Within PBEsol on HSE06 geometries, an O vacancy complexed with a Sr atom occupying a Zr lattice site in baddeleyite (ZrO2) (charge -1, spin 1/2, on the O site with 3 Zr at a mean 2.09 Å, about C1 symmetry, nucleus: Zr with 6 O at 2.00 to 2.28 Å, 3.59 Å from the atom with the most spin) (remark: not checked against measurements; the sign means little, as η is near 1) is found to have a C_Q(⁹¹Zr) of -47.2 MHz.